Calculated properties

One F atom captured by the V monovacancy in VSi<sub>2</sub> (P6<sub>2</sub>22) (F adjacent to 3 Si, relative to the defect-free crystal and gas-phase F<sub>2</sub>, pure V as reservoir for the removed V) was studied in RPBE on rescaled r2SCAN geometries (remark: not checked against measurements), where its solution energy without ZPE correction equals 2.16 eV and its impurity solution energy after r2SCAN zero-point correction equals 2.18 eV.
A Cd<sub>C</sub> center in Ti<sub>2</sub>CN (I4<sub>1</sub>/amd) (alloy with an ordered atomic arrangement) was studied in optB86b-vdW on r2SCAN geometries (remark: not checked against measurements), where its defect formation energy of dissolved Cd, carbon chemical potential from diamond, Cd from its bulk equals 7.32 eV.
Within optB86b-vdW on r2SCAN geometries, interstitial Sn in TaSi2 (P6222) (remark: not checked against measurements; it pushes an atom of Si off its site) is found to have an E<sub>sol</sub>(Sn) vs. bulk Sn of 5.46 eV.
One Br atom captured by the N monovacancy in TaN (P-62m) (Br coordination: 5 Ta + 6 N, incl. E<sub>f</sub> of the N vacancy, μ_Br from Br<sub>2</sub>(g), μ_N from elemental N) was studied in PBEsol on rescaled r2SCAN geometries (remark: not checked against measurements), where its solution energy without ZPE correction equals 8.81 eV and its impurity solution energy after r2SCAN zero-point correction equals 8.85 eV.
Within RPBE on r2SCAN geometries, an Ag<sub>Rh</sub> center in RhSi (Pnma) (chemical-potential range limited by precipitation of the pure elements or by vacancies forming spontaneously, without other compounds as competing phases) (remark: not checked against measurements) is found to have an Ag impurity formation energy in the Rh-rich limit, referenced to bulk Ag of 2.23 eV and an Ag impurity formation energy in the Si-rich limit, referenced to bulk Ag of 0.65 eV.
Within DFT-r2SCAN, an Ti atom inserted into amorphous HfO<sub>2</sub> (net charge +2, Fermi energy at midgap, cell average over ground-state sites) (remark: not checked against measurements; a learned potential made the glass; an electronic state is unsure; the glass settled further in some cells) is found to have a solution energy with bulk titanium as the reference state of -1.92 eV and a solution energy referenced to the isolated Ti atom of -6.57 eV.
A K<sub>Al</sub> center in Al<sub>2</sub>Cu (I4/mcm) (chemical-potential range limited by precipitation of the pure elements or by vacancies forming spontaneously, without other compounds as competing phases) was studied in optB86b-vdW on r2SCAN geometries (remark: not checked against measurements), where its K impurity formation energy in the Cu-rich limit, referenced to bulk K equals 2.06 eV and its K impurity formation energy in the Al-rich limit, referenced to bulk K equals 2.30 eV.
Within DD-PBE0 on r2SCAN geometries, an Sn atom inserted into amorphous Si<sub>4</sub>O<sub>5</sub>N<sub>2</sub> (net charge +1, Fermi energy at midgap, cell average over ground-state sites) (remark: not checked against measurements; a learned potential made the glass; charge or spin leaves the guest in some cells) is found to have a solution energy referenced to the isolated Sn atom of -1.55 eV.